Simulation summary

Q: What does r²SCAN give for W₂RhB₂ (space group Immm, no. 71)?
A: The optical dielectric constant (real part, 633 nm) is 3.2 and the imaginary part of the relative permittivity at 633 nm is 33.

Task: estimate the r²SCAN result for TiTa₂Rh (space group P4mm, no. 99).
Answer: optical dielectric constant (real part, 633 nm) -7.9 and imaginary part of the relative permittivity at 633 nm 24

Q: What does r²SCAN give for ZrTa2Si (space group Cmcm)?
A: The optical dielectric constant (real part, 633 nm) is 2.3 and the imaginary part of the relative permittivity at 633 nm is 23.

Task: estimate the r²SCAN result for Zr2Pd2In (space group P42/mnm).
Answer: optical dielectric constant (real part, 633 nm) 3.6 and imaginary part of the relative permittivity at 633 nm 25

Q: What does r2SCAN+rVV10 give for PuSn₂Sb (space group P4/mmm, no. 123)?
A: The optical dielectric constant (real part, 633 nm) is -16 and the imaginary part of the relative permittivity at 633 nm is 26.

Q: What does r²SCAN give for TaNb₆Rh (space group Amm2, no. 38)?
A: The optical dielectric constant (real part, 633 nm) is -9.5 and the imaginary part of the relative permittivity at 633 nm is 30.

Task: estimate the r²SCAN result for Li₄ZnAl₃ (space group P4̄m2, no. 115).
Answer: optical dielectric constant (real part, 633 nm) 17 and imaginary part of the relative permittivity at 633 nm 17

Q: What does r²SCAN give for YbZr2H7 (space group I4mm)?
A: The optical dielectric constant (real part, 633 nm) is 0.20 and the imaginary part of the relative permittivity at 633 nm is 11.